Computed values

[LDA] ScSiGeNbO8 [I-4m2, no. 119]: energy relative to the composition-weighted average of ScSi2NbO8 and ScGe2NbO8 in their I-4m2 forms = 6.724 meV per atom, hole effective mass (harmonic mean over directions) = 2.872 m_0, Hill shear modulus = 95.72 GPa, Hill-averaged Young's modulus = 251.9 GPa, C11 = 399.6 GPa, C12 = 95.79 GPa